Simulation summary

Crystal & Space group & Case & Functional & Result \\
\hline
Ga$_2$Al$_4$P$_3$As$_3$ & Pmm2, orthorhombic & - & DD-RSH-CAM & calculated band gap 2.16 eV \\
InAl$_4$PAs$_4$ & R3m, rhombohedral & ε_[0001] = -0.75%, uniaxial & HISS & calculated smallest direct gap 2.302 eV \\